DFT results

| Formula | Space group | Method | Remark | Highest phonon wavenumber at q = 0 (without LO–TO splitting) [cm-1] |
|---|---|---|---|---|
| ZrPdAuSn | F-43m | vdW-DF3-opt1 | without LO-TO splitting | 140 |